With PET-MAD, by classical dynamics, we obtain for tetragonal CaRb3H5 (P4/mmm, no. 123) (element: H, temperature: 600, vacancies: 2) an activation energy of H's diffusion with 2% of its sites empty, in dynamics under a universal potential of 0.49 eV.